Computed values

As measured, SnCl2 (Pnma) has a band gap of 3.9 eV. Within HSE06, orthorhombic SnCl2 is found to have a computed E_gap of 3.70 eV. BaGaGeH (P3m1) was studied in r2SCAN+rVV10, where its ΔHf equals -0.61 eV/atom. BiSbS3 (P21/m) was studied in HSE06, where its computed minimum direct band gap equals 1.84 eV. Within r2SCAN, with a core hole, AcCoPb2 (Cmcm) (element: Co) is found to have a site-averaged cobalt 2p3/2 XPS binding energy calculated with a core hole of 777.29 eV and a site-to-site spread in Co 2p3/2 binding energy (max − min) of 0.00 eV. In experiments on PbI2 (P-3m1), the cohesive energy is 139.7 kcal/mol. In experiments on PbI2 (hexagonal (brucite type), P-3m1), the density is 6.16 g/cm³. 6H-PbI2 was studied in r2SCAN+rVV10, where its mass density equals 6.02 g cm⁻³, its formation energy with respect to competing phases equals -732 meV per atom and its crystal binding energy relative to isolated atoms equals 2.74 eV/atom. Hf2TiN2Cl2 (R3m) was studied in r2SCAN+rVV10, where its net spin moment equals 0.00 μB per atom. Within r2SCAN, AgBiO2 (P2_1/m) is found to have a low-frequency dielectric constant of 21.9. Li2MgBi2 (P-3m1) was studied in r2SCAN+rVV10, where its solar-weighted absorptance of a planar surface equals 39 %. Within r2SCAN, of the electrons alone, at long wavelengths, Ba2AlTaO6 (Fm-3m) is found to have a refractive index of 2.077 and an optical birefringence of 0.000. Sr3OI3Cl (P2_1/m) was studied in r2SCAN+rVV10, where its ΔHf equals -2.30 eV/atom. Within Boltzmann equation in PET-OMAD (on a structure that the potential relaxed and DFT didn't), BiRhS (Pca2_1) (temperature: 300) is found to have an average κL at 300 K (MLIP, BTE) of 17.80 W m-1 K-1, a largest principal value of the lattice thermal conductivity tensor at 300 K (machine learning interatomic potential, phonon BTE) of 18.50 W m-1 K-1, a κL along the lowest-κ direction at 300 K (MLIP, BTE) of 16.6 W m-1 K-1, a κL anisotropy (max/min) at 300 K from the phonon BTE with an ML potential of 1.11, a κL,avg (300 K, isotopically pure, BTE, MLIP) of 17.80 W m-1 K-1 and a mean relative phonon linewidth at 300 K (BTE, machine-learning potential) of 0.5 %. Within r2SCAN+rVV10, Ge2TeSe (R3m) is found to have a ΔHf of -0.10 eV/atom. Ag2SiF6 (Fm-3m) was studied in vdW-DF-cx, where its ΔHf equals -2.21 eV/atom. Li7Ba2Zn (I4/mmm) was studied in r2SCAN, where its mass density equals 2.24 g cm⁻³, its formation energy with respect to competing phases equals 35 meV per atom, its crystal binding energy relative to isolated atoms equals 1.67 eV/atom and its DOS(EF) equals 0.51 per eV per atom. SrNiH3 (Pm-3m) was studied in PBEsol, where its intrinsic resistivity at 300 K equals 5.2 μΩ cm. NaC3 (P-3m1) was studied in phonons alone in PBEsol, at 300 K, where its electron MFP at 300 K equals 16.1 nm. In the lab, BaMgF4 (Cmc21) shows a refractive index of 1.4674 (single crystal, greatest principal value). Within r2SCAN, of the electrons alone, at long wavelengths, BaMgF4 (Cmc2_1) is found to have a refractive index of 1.492 and an optical birefringence of 0.028. Ca4SbBr5 (Immm) was studied in r2SCAN+rVV10, where its volume per atom equals 31.1 Å^3/atom. Within r2SCAN, Na3AsS3 (R3c) is found to have a maximum electromechanical coupling coefficient k_t² of 15.5 %, a maximum longitudinal piezoelectric strain coefficient of 33.1 pC/N, an e33,max of 0.70 C m⁻², a largest transverse piezoelectric stress coefficient e31,f of a film clamped in plane of 0.27 C m⁻², a maximum piezoelectric voltage constant g33 of 264.6 mV m/N and a max. harvester FoM e31,f²/ε of 0.6 GPa. Bi3TeS2 (P-3m1) was studied in r2SCAN+rVV10, where its volume per atom equals 30.1 Å^3/atom. Within PBEsol, LiCaHg (Imm2) is found to have a mass density of 5.76 g cm⁻³ and a DOS(EF) of 0.66 per eV per atom. Within r2SCAN, CdHfF6 (Fm-3m) is found to have a mass density of 4.50 g cm⁻³. Within r2SCAN+rVV10, Hg4As2BrCl (Pmma) is found to have a ΔHf of -0.30 eV/atom. Cs2Te4O9 (P1) was studied in r2SCAN, where its computed minimum direct band gap equals 2.91 eV. Ba2(IO3)(OH)3 (P31m) was studied in r2SCAN, of the electrons alone, at long wavelengths, where its optical birefringence equals 0.047 and its refractive index equals 1.832. Within at 0 K, r2SCAN, LiBeBO3 (Cc) is found to have a largest clamped electro-optic coefficient of 1.57 pm/V, a maximum clamped electro-optic figure of merit n³r of 7.1 pm/V and a max. n³r^S/ε (ε parallel to the field) of 0.68 pm/V. Within r2SCAN, LiFe2O3 (Immm) is found to have a mass density of 5.07 g cm⁻³ and a crystal binding energy relative to isolated atoms of 4.98 eV/atom. Sr2PdH4 (I4/mmm) was studied in r2SCAN, where its mass density equals 4.53 g cm⁻³ and its formation energy with respect to competing phases equals 4 meV per atom. Within r2SCAN+D4, MoP2Se2 (P3m1) is found to have a net spin moment of 0.00 μB per atom. Within PBE, Li2PbO2 (Fdd2) is found to have a volume per atom of 13.4 Å^3/atom. LiAlF4 (F-43m) was studied in HSE06, where its computed minimum direct band gap equals 9.26 eV. Within phonons alone in r2SCAN, at 300 K, 1T-CoTe2 is found to have a mean free path of conduction electrons at 300 K with the r2SCAN meta-GGA of 6.7 nm.